crystal & space group & case & method & remark & result \\
\hline
Cd2SeTe & P3m1 & - & PBE0@PBE & - & computed smallest direct gap 1.661 eV \\
IrRh$_4$Al$_5$ & P4/m, no. 83 & point defect Sn$_{Al}$ (next to 8 Rh), site fraction 1/15 & GGA-PBE & doubtful & density of states within about 0.4 eV of the Fermi level 0.349 states/eV per atom \\
ordered W$_{0.5}$Mo$_{0.5}$Se$_2$ & P$\bar{6}$m2, no. 187 & point defect Sb$_{Se}$ (next to 3 W), site fraction 1/16 & r2SCAN+D3(BJ) & - & lattice constant a 3.311 Å; lattice constant c 13.13 Å; mean distance from the doped site to its 3 nearest neighbours 2.749 Å; change in volume per atom 1.326 % \\
In2SeS & R3m & sheet, 2 layers & PBE+D3(BJ) & doubtful & electron affinity 4.48 eV \\